Relaxed structures from a DFT study of interstitial F near the interface of amorphous HfO2 on amorphous InGaZn4O7

They can include metastable forms and reference structures, such as a clean host or a free molecule. Learned potentials proposed many of the starting structures, and made any amorphous part.

A periodic cell (FGa22Hf80In22O314Zn88, charge -1), relaxed in HSE06:
527
Lattice="11 11 0 -11 11 0 0 0 26.5684" pbc="T T T"
O -6.61 8.603 0.116
O 4.388 8.603 0.124
O -0.054 7.099 0.538
O -0.057 18.105 0.545
O 2.945 6.467 0.648
O 2.947 17.467 0.643
In 1.445 13.511 0.835
In 1.458 2.496 0.856
O -4.232 8.951 0.908
O 6.762 8.956 0.926
O -1.29 9.477 0.875
O -1.293 20.487 0.88
Zn 0.146 10.776 1.04
Zn -3.659 7.087 1.098
Zn -3.653 18.094 1.117
Zn 0.15 21.778 1.067
O -4.839 5.532 1.301
O -4.831 16.536 1.31
Zn -8.134 8.356 1.435
Zn 2.867 8.358 1.448
O 1.867 9.96 1.414
Zn -5.091 12.776 1.412
Zn 5.914 12.779 1.431
O 1.282 4.461 1.452
O -9.131 9.956 1.46
O -5.836 10.964 1.5
O 5.162 10.97 1.508
O 1.283 15.471 1.451
In -3.018 10.488 1.565
In 7.976 10.488 1.59
O -0.137 1.565 2.035
Zn 4.426 6.027 1.969
O -0.146 12.569 2.009
Zn 4.422 17.024 1.969
Zn 3.312 11.061 2.131
Zn -0.831 7.887 2.177
Zn -7.678 11.056 2.153
Zn -0.839 18.914 2.186
O -3.181 12.412 2.283
O 7.831 12.411 2.3
O 2.607 12.858 2.447
Zn -5.472 9.143 2.497
Zn 5.527 9.134 2.524
O -8.371 12.853 2.466
O -5.586 14.209 2.58
O 5.416 14.208 2.607
O -2.103 4.091 2.707
Zn -4.076 4.37 2.687
O -2.104 15.111 2.685
Zn -4.083 15.363 2.7
Ga -1.695 2.331 2.83
O -2.568 7.206 2.769
Ga -1.704 13.35 2.76
O -2.569 18.234 2.787
O -6.771 7.797 2.872
O 4.218 7.793 2.878
Zn 1.476 5.164 3.194
Zn 1.466 16.175 3.194
O 3.461 5.4 3.589
O -3.95 9.941 3.563
O 7.034 9.946 3.587
O 3.452 16.41 3.6
Zn 0.985 1.839 3.733
O 0.109 6.487 3.661
Zn 0.976 12.84 3.713
In -7.256 14.203 3.716
In 3.71 14.202 3.7
O 0.118 17.505 3.656
O -0.743 9.16 3.91
O -0.718 20.17 3.913
O 3.956 10.54 3.974
O -7 10.564 4.003
In -1.961 5.664 4.144
In -1.956 16.702 4.124
O 1.74 3.525 4.405
Zn -2.794 8.623 4.37
Zn -5.209 11.225 4.393
Zn 5.731 11.206 4.402
O 1.706 14.533 4.406
O -0.996 1.863 4.548
Zn 8.228 8.714 4.496
O -1.042 12.872 4.492
O -3.944 4.899 4.601
Ga 3.587 7.012 4.619
O 2.171 8.343 4.561
O -3.904 15.876 4.617
Ga 3.632 18.023 4.615
O 2.204 19.333 4.603
Zn -0.862 10.933 4.714
Zn 10.155 10.936 4.744
Ga 0.391 7.936 4.774
Ga 0.412 18.948 4.77
O 4.912 13.044 5.016
O -5.976 13.079 5.034
O -9.695 11.286 5.108
O 1.278 11.308 5.095
Ga -8.242 10.017 5.173
Ga 2.723 10.015 5.16
Zn 6.297 14.345 5.382
Zn -4.624 14.368 5.501
O -2.685 7.188 5.644
O -5.926 7.377 5.696
O 5.03 7.365 5.703
O -2.716 18.178 5.675
Zn 1.041 4.672 5.877
O -0.96 4.939 5.88
Zn 1.07 15.677 5.908
O -0.938 15.956 5.854
Zn -4.46 6.124 6.113
O 8.892 10.313 6.088
O -2.084 10.455 6.124
Zn -1.414 14.058 6.091
Zn -4.475 17.149 6.072
O 2.39 6.085 6.2
Zn -1.476 3.036 6.29
O 2.431 17.054 6.275
O 5.94 10.773 6.377
O -4.976 10.868 6.381
O 7.617 13.242 6.409
Ga 1.214 1.352 6.647
O 0.1 7.943 6.582
O 0.098 18.915 6.574
Zn -5.616 8.983 6.738
Ga 1.222 12.336 6.661
O -3.216 13.437 6.742
Zn 5.283 8.926 6.826
Zn -6.311 12.331 6.776
Zn 4.716 12.338 6.792
O 0.55 3.011 6.918
O -7.669 9.492 6.882
O 3.235 9.483 6.887
Ga 7.639 11.419 6.863
Ga -3.306 11.531 6.948
O 0.486 13.979 6.919
O -5.62 15.516 6.891
O 5.425 15.456 6.922
In -1.526 6.56 7.317
Zn -0.816 9.575 7.342
In -1.526 17.562 7.321
O -8.124 12.115 7.406
O 2.887 12.127 7.42
Zn -0.773 20.57 7.381
Zn 3.719 5.323 7.454
Zn 2.009 7.677 7.546
Zn 3.771 16.259 7.509
Zn 2 18.631 7.554
O 0.102 0.337 7.711
O 0.166 11.271 7.73
O -3.39 5.619 7.944
O -3.35 16.535 8.003
F -2.031 3.181 8.298
In 6.853 14.559 8.306
O 6.289 8.327 8.415
O -4.661 8.359 8.352
In -4.414 14.692 8.44
Ga -8.295 10.44 8.465
Ga 2.671 10.458 8.494
O 5.316 13.05 8.513
O -5.754 13.05 8.516
Zn 0.659 3.946 8.683
O -0.246 5.662 8.741
O -1.626 8.417 8.726
O 7.685 11.241 8.692
Zn 0.661 14.888 8.714
O -0.301 16.576 8.727
O 3.51 6.896 8.764
O -3.304 11.273 8.756
O 3.485 17.902 8.849
O -1.596 19.398 8.751
O 1.452 20.102 8.808
O 2.661 4.181 8.889
O 1.492 9.074 8.906
O 2.62 15.156 8.902
Zn -7.694 13.368 9.213
Zn 3.383 13.381 9.197
Ga 0.315 0.95 9.448
Zn -6.357 8.345 9.445
Ga 0.274 11.926 9.457
In -4.287 6.418 9.61
O -6.769 10.239 9.6
O 4.207 10.252 9.621
Zn -5.245 11.541 9.591
Zn 5.772 11.509 9.572
In -4.244 17.513 9.604
Zn 4.577 8.319 9.664
In -3.326 9.34 9.792
In 7.726 9.361 9.803
O -8.886 11.715 9.826
O 2.07 11.794 9.83
O -0.297 13.596 9.81
O 0.079 2.641 9.944
O -5.618 15.955 10.067
O 5.302 15.961 10.107
In -0.124 8.936 10.234
In -0.052 19.977 10.29
In 3.323 5.557 10.413
O -0.874 10.886 10.384
O 10.127 10.939 10.361
Zn -2.749 12.363 10.438
Zn 8.262 12.397 10.386
O -3.637 14.139 10.415
Ga -0.723 5.931 10.465
O 7.334 14.146 10.457
In 3.286 16.536 10.46
Ga -0.702 16.95 10.455
O -4.928 7.984 10.842
O -2.572 6.122 10.867
O 6.24 8.066 10.928
O -2.546 17.143 10.866
O 0.553 18.15 11.045
O 0.451 7.18 11.128
O -4.105 10.999 11.092
O 6.959 11.021 11.074
O -6.951 13.142 11.059
O 4.056 13.129 11.052
Zn 5.555 14.39 11.332
Zn -5.441 14.383 11.368
O -2.094 8.888 11.476
In -7.647 10.997 11.532
In 3.348 11.044 11.535
O -1.99 19.903 11.485
Zn -2.574 4.275 11.635
O 3.741 7.331 11.586
Zn -2.568 15.3 11.619
O -0.566 4.595 11.74
O -0.569 15.582 11.707
Zn -0.216 2.666 11.827
Zn -0.235 13.652 11.764
O -9.399 9.835 11.941
O 1.608 9.932 11.993
O 2.417 4.738 12.146
Zn 2.028 8.065 12.098
O 2.291 15.642 12.095
O 3.703 17.933 12.096
Zn -1.555 10.628 12.23
Zn 9.45 10.67 12.224
Zn 2.052 18.982 12.175
O -1.914 12.611 12.286
O 9.099 12.645 12.288
Zn -8.265 13.727 12.393
Zn 2.742 13.716 12.412
Zn -2.686 7.39 12.531
Ga -5.818 7.954 12.535
Zn -2.723 18.428 12.506
Ga 5.178 8.039 12.568
O -6.282 9.732 12.582
O 4.756 9.841 12.616
Zn -4.628 10.793 12.94
Zn 6.427 10.839 12.925
O 1.049 1.856 13.013
O 1.011 12.902 12.995
Zn 0.574 5.524 13.069
Zn 0.572 16.464 13.068
O -5.846 15.012 13.202
O 5.147 15.032 13.182
O 6.518 7.036 13.408
O -4.454 7.055 13.42
O -7.233 11.932 13.46
O 3.702 12.012 13.47
O -2.809 15.116 13.549
O -2.803 4.137 13.574
Zn 3.497 16.152 13.624
O 1.465 7.184 13.729
Zn -9.942 10.88 13.701
Zn 1.059 10.914 13.708
Zn 3.489 4.991 13.797
O -4.445 12.621 13.802
O 6.559 12.646 13.797
Ga -2.723 13.287 13.849
O 1.373 18.15 13.782
O -1.424 6.692 13.879
O -0.794 9.997 13.878
Ga 8.282 13.306 13.86
O -1.486 17.695 13.881
O -0.795 21.011 13.883
Zn -4.505 5.11 13.972
Zn -4.494 16.106 13.958
Zn -0.224 8.155 14.305
O -3.84 9.613 14.301
O 7.18 9.6 14.267
Zn -0.277 19.144 14.322
O 2.945 3.157 14.422
O 2.955 14.258 14.427
O -0.052 4.309 14.639
O 4.501 8.176 14.632
Zn -6.915 10.261 14.612
Zn 4.076 10.32 14.586
O -0.068 15.307 14.646
Hf -6.181 13.218 14.697
Hf 4.812 13.281 14.667
O -6.489 8.231 14.764
O -8.815 9.755 14.91
O 2.208 9.771 14.93
Hf 1.106 2.697 15.01
Hf 1.14 13.732 14.993
O -1.704 12.544 15.182
O 9.315 12.566 15.186
Hf -1.715 5.286 15.345
Hf -1.728 16.287 15.338
Hf 2.585 7.741 15.407
Hf -2.254 10.343 15.377
Hf 8.74 10.347 15.371
O 3.102 16.792 15.449
Hf 2.565 18.741 15.424
O 3.061 5.767 15.509
Hf -4.494 7.87 15.527
Hf 6.508 7.857 15.501
O -3.729 5.922 15.611
O -10.05 11.868 15.626
O 0.973 11.896 15.609
O -3.742 16.907 15.606
O -6.218 11.691 16.039
O 4.776 11.723 16.008
O 5.11 14.8 16.045
O 0.644 7.945 16.125
O -2.524 8.368 16.114
O -5.931 14.776 16.056
O -2.542 19.364 16.107
O -2.796 3.794 16.247
O -2.809 14.784 16.231
O 0.628 18.981 16.157
O 7.537 11.486 16.538
O -0.735 10.012 16.61
O -3.446 11.464 16.575
O -0.776 21.016 16.638
O 1.822 3.311 16.822
O 1.829 14.342 16.827
Hf -9.71 10.281 16.877
Hf 1.316 10.299 16.866
O -5.616 6.569 17.024
O 5.385 6.584 17.005
O -5.116 9.103 17.03
O 5.84 9.124 16.956
O -1.178 6.044 17.135
Hf 3.392 15.651 17.118
O -1.188 17.044 17.127
Hf 3.369 4.626 17.186
O -8.115 8.767 17.206
O 2.903 8.756 17.194
Hf -2.261 13.089 17.214
Hf 8.732 13.09 17.226
Hf -4.404 4.731 17.375
Hf -0.898 8.053 17.449
Hf -4.41 15.713 17.367
Hf -0.924 19.049 17.461
Hf 5.844 11.085 17.65
Hf -5.144 11.068 17.686
O -0.75 3.518 18.058
O -9.069 11.695 18.094
O 1.946 11.716 18.082
O -0.754 14.518 18.052
Hf -6.528 7.928 18.188
Hf 4.483 7.93 18.18
O -0.857 1.045 18.305
O -0.859 12.038 18.301
O -3.764 13.84 18.319
O 7.236 13.863 18.326
O 2.98 17.225 18.333
O 2.999 6.233 18.372
Hf 0.898 2.299 18.524
Hf 0.903 13.313 18.518
O -6.108 15.257 18.52
O 4.881 15.264 18.502
O 0.34 9.39 18.629
O -3.328 16.791 18.736
O 0.302 20.396 18.652
O -3.318 5.819 18.752
O -2.234 8.656 18.922
O -2.27 19.659 18.917
O -6.281 9.879 18.97
O 4.748 9.879 18.956
O -3.524 11.257 19.038
O 7.489 11.283 19
O 2.327 3.8 19.206
Hf -1.446 5.1 19.191
O -5.913 12.48 19.225
O 5.084 12.484 19.203
O 2.31 14.792 19.233
Hf -1.458 16.095 19.189
O 0.316 6.858 19.349
O 0.305 17.859 19.346
Hf -1.647 10.602 19.57
Hf 9.352 10.599 19.566
O -5.371 7.424 19.834
O 5.633 7.43 19.839
Hf 1.845 5.67 20.11
Hf -6.816 14.215 20.106
Hf 4.179 14.222 20.085
Hf 1.843 16.67 20.09
Hf -3.339 7.676 20.289
Hf 7.656 7.691 20.311
Hf -3.803 12.969 20.319
Hf 7.197 12.975 20.309
O -2.354 3.621 20.369
Hf 1.058 8.753 20.365
O -2.355 14.615 20.366
Hf 1.055 19.753 20.373
O 0.624 1.991 20.525
Hf 4.35 10.959 20.548
O 0.622 12.984 20.517
O -8.614 10.294 20.579
O 2.392 10.295 20.564
Hf -6.655 10.955 20.566
O 2.743 18.56 20.64
O -0.06 4.664 20.727
O 2.735 7.56 20.674
O -0.068 15.665 20.726
O -2.026 12.109 20.85
O 8.971 12.109 20.843
O -2.017 6.392 20.931
O -2.027 17.39 20.928
O -0.13 10.323 21.047
O -5.106 14.398 21.115
O 5.89 14.397 21.106
O -0.133 21.327 21.056
O 3.564 4.97 21.203
O 3.326 12.65 21.176
O -7.679 12.65 21.188
O 3.57 15.987 21.194
O -2.652 9.5 21.287
O 8.349 9.503 21.284
O -4.852 11.505 21.439
O 6.15 11.506 21.422
Hf -1.003 2.722 21.572
Hf -0.995 13.723 21.566
Hf -6.312 7.366 21.67
Hf 4.688 7.377 21.677
Hf -9.431 11.698 21.846
Hf 1.578 11.698 21.838
O -6.29 9.426 21.895
O 4.702 9.438 21.894
O -0.047 7.972 22.061
O -0.051 18.971 22.064
O -4.293 7.967 22.154
O 6.702 7.986 22.17
O 1.396 5.916 22.32
O 1.395 16.922 22.313
Hf -0.782 5.881 22.466
Hf -0.784 16.881 22.461
O -5.257 5.869 22.641
O 5.752 5.876 22.633
Hf -4.407 10.021 22.713
Hf 6.577 10.041 22.728
O -3.153 13.525 22.664
O 7.852 13.523 22.662
Hf -1.116 9.845 22.846
O -0.168 1.145 22.943
O -0.161 12.146 22.936
Hf -1.121 20.848 22.852
O 1.735 3.241 22.978
O -9.386 9.712 23.017
O 1.617 9.718 23.01
O 1.737 14.245 22.963
Hf -4.461 15.06 22.974
Hf 6.538 15.051 22.966
Hf 2.954 15.67 23.14
O -0.704 3.931 23.189
Hf 2.952 4.666 23.151
O -0.702 14.931 23.188
O -2.728 5.474 23.431
O 3.567 7.252 23.365
Hf 1.541 7.701 23.446
O -2.725 16.48 23.438
O 3.562 18.261 23.36
Hf 1.534 18.696 23.456
O -2.719 10.87 23.554
O 8.277 10.873 23.557
O -6.381 14.473 23.633
O 4.619 14.471 23.63
O -2.166 8.254 23.78
O -8.654 11.976 23.789
O 2.353 11.979 23.785
O -2.165 19.256 23.785
Hf -3.894 7.062 24.09
Hf -3.894 18.07 24.099
O -5.273 11.581 24.232
O 5.732 11.581 24.225
Hf 0.538 2.451 24.493
O -0.038 6.716 24.465
O -4.939 8.878 24.494
O 6.056 8.883 24.505
Hf 0.54 13.453 24.48
O -0.042 17.712 24.474
Hf -3.249 12.491 24.643
O -0.226 9.66 24.741
Hf 7.752 12.489 24.657
O -0.229 20.663 24.745
Zn -1.865 4.122 24.883
O 2.46 5.658 24.864
Hf -6.947 12.871 24.854
Hf 4.055 12.873 24.856
Zn -1.862 15.122 24.884
O 2.455 16.663 24.855
Hf -9.168 10.417 25.012
Hf 1.837 10.419 25.01
O -3.821 14.563 24.962
O 7.176 14.56 24.958
O -1.463 2.088 25.099
O -1.462 13.089 25.091
O -5.408 6.107 25.245
O 5.592 6.106 25.245
O 2.149 8.397 25.262
O 2.142 19.395 25.273
Hf -7.098 7.147 25.466
Hf 3.9 7.147 25.474
O 2.392 2.883 25.603
Hf -1.151 8.084 25.637
O 2.397 13.89 25.591
Hf -1.154 19.09 25.647
O -0.016 4.097 25.721
O -7.336 11.01 25.746
O 3.669 11.013 25.745
O -0.011 15.092 25.727
O -2.811 6.985 25.9
O -2.817 17.999 25.91
O 0.807 11.877 26.037
O 0.808 0.87 26.053
Hf -5.441 10.169 26.056
Hf 5.559 10.168 26.074
O -3.712 11.367 26.304
O 7.288 11.367 26.314
Zn -5.095 15.391 26.259
Zn 5.9 15.387 26.251
Hf 1.088 5.627 26.394
O -5.888 13.588 26.365
O 5.113 13.584 26.373
Hf 1.084 16.637 26.39
